DFT results

DFT-HSE06 gives ZrMoTiTe6 in R3 (remark: doubtful: it includes the strain energy of another functional's geometry) an alloy formation enthalpy from the R-3 parent compounds Mo2TiTe6 and Zr2TiTe6 of -15.13 meV per atom. PBEsol+D3(BJ) gives ordered CaS0.5Te0.5 in P4/mmm, #123 a cell volume per atom of 26.0 Å³/atom. DFT-PBEsol predicts that Zn2RuZr2 in I4/mmm, #139 has a cell volume per atom of 17.0 Å³/atom. TASK predicts that TaNbO2I4 in Cm (remark: doubtful) has a harmonic mean of the directional hole effective masses of 1.368 mₑ.